Computed values

formula	case	functional	remark	result
additional C atom in a-Ta50Si20N30	in one cell, at the highest saddle of the easiest endless path, with nearby atoms Si 1.89, Si 1.90, Ta 2.12, Ta 2.17, Ta 2.34 Å away, without zero-point energy	PBEsol on rescaled r2SCAN geometries	not checked against measurements; for H in metallic glasses such barriers are mostly above the measured ones; a learned potential made the glass	activation energy of permeability per atom relative to diamond 2.17 eV
additional H atom in a-W2C	individual cell, highest-lying saddle on the easiest path for long-range transport, W at 1.76, 1.77, 1.81 Å, zero-point vibrational energy omitted	DFT-r2SCAN	not checked against measurements; for H in metallic glasses such barriers are mostly above the measured ones; a learned potential made the glass	permeation activation energy (per atom, referenced to gas-phase H2) 0.90 eV; energy barrier to diffusion E_diff 1.13 eV
additional B atom in a-Ti60Ni40	no ZPVE, mean of per-cell values	DFT-r2SCAN	not checked against measurements; the chain of hops may not join up in DFT; a learned potential made the glass	effective permeation barrier per atom, relative to α-rhombohedral B 0.37 eV
additional B atom in a-Ti35Al15N50	no ZPVE, mean of per-cell values	PBEsol on rescaled r2SCAN geometries	not checked against measurements; the glass itself settled at a saddle, which makes this unsure; a cell of the glass isn't fully settled; the settled glass's own saddles weren't calculated, which makes the barrier unsure; for H in metallic glasses such barriers are mostly above the measured ones; a learned potential made the glass	effective permeation barrier per atom, relative to α-rhombohedral B 2.34 eV
an extra C atom in amorphous Ta50C25N25	in one cell, at the highest saddle of the easiest endless path, with nearby atoms C 1.48, Ta 2.05, Ta 2.08, Ta 2.15 Å away, without zero-point energy	DFT-r2SCAN	not checked against measurements; one hop may have a higher saddle; exchange with the host's own atoms wasn't searched, and may be easier; for H in metallic glasses such barriers are mostly above the measured ones; a learned potential made the glass	activation energy of permeability per atom relative to diamond 2.84 eV; energy barrier to diffusion E_diff 3.33 eV
additional O atom in a-Ti47N33O20	individual cell, highest-lying saddle on the easiest path for long-range transport, Ti at 1.79, 2.11, 2.13 Å, zero-point vibrational energy omitted	DFT-r2SCAN	not checked against measurements; exchange with the host's own atoms wasn't searched, and may be easier; for H in metallic glasses such barriers are mostly above the measured ones; a learned potential made the glass	permeation activation energy EP per atom relative to O2 gas in its triplet state -1.94 eV; energy barrier to diffusion E_diff 2.91 eV
additional F atom in a-Ta50N32O18	in one cell, at the highest saddle of the easiest endless path, with nearby atoms O 2.14, Ta 2.20, O 2.33, O 2.34, Ta 2.35, Ta 2.41 Å away, without zero-point energy	DFT-r2SCAN	not checked against measurements; a cell of the glass isn't fully settled; the settled glass's own saddles weren't calculated, which makes the barrier unsure; for H in metallic glasses such barriers are mostly above the measured ones; a learned potential made the glass	permeation activation energy (per atom, referenced to gas-phase F2) -0.74 eV
additional He atom in a-Ti37Al27C36	single periodic cell, highest barrier point of the easiest cell-spanning diffusion path, surrounded by Ti at 1.80 Å, Al at 2.16 Å, Al at 2.36 Å, static energies without ZPE	DFT-r2SCAN	not checked against measurements; for H in metallic glasses such barriers are mostly above the measured ones; a learned potential made the glass	activation energy of permeation per atom, from He gas 2.93 eV; energy barrier to diffusion E_diff 1.35 eV